First-principles data

crystal; space group; system; functional; remark; specific surface energy [J m⁻²]
Pd7InGe2; I4/mmm, no. 139; (100)-oriented surface, t_film = 4.0 Å; DFT-r2SCAN; -; 1.40
LaPtAs; P-6m2, no. 187; (11-20)-oriented surface, t_film = 4.3 Å; N12; -; 1.15
GdZnAsO; P4/nmm; (100) surface, 5.9 Å film; PBEsol+SOC; -; 1.08
LaAg2Zn; R-3m, no. 166; (11-20)-oriented surface, t_film = 4.6 Å; rev-vdW-DF2; doubtful: it includes the strain energy of another functional's geometry; 0.96
InGa2B2P5; R3m; (11-20) surface, 3.6 Å film; DFT-HSE06; -; 0.35
LaScRhSi2; I-4m2, no. 119; (100)-oriented surface, t_film = 8.3 Å; MACE-MPA-0 (machine-learned potential); -; 1.31
Co2AgAl; P3m1, no. 156; (11-20)-oriented surface, t_film = 5.4 Å; PET-OMat-S (machine-learned potential); -; 1.30
Nb5Te4; I4/m; (101) surface, 6.8 Å film; PET-OMat-S (machine-learned potential); -; 0.96
InCdTiCl6; P312, no. 149; (11-20)-oriented surface, t_film = 6.6 Å; PET-OMat-S (machine-learned potential); -; 0.08
YAgSi; Pnma; (010) surface, 8.3 Å film; WC; doubtful: it includes the strain energy of another functional's geometry; 1.64
Zr5Fe4Rh; P4/mmm; (110) surface, 8.9 Å film; DFT-r2SCAN; -; 1.83
Cs2TlCl5; I4mm, no. 107; (100)-oriented surface, t_film = 7.7 Å; DFT-r2SCAN; -; 0.11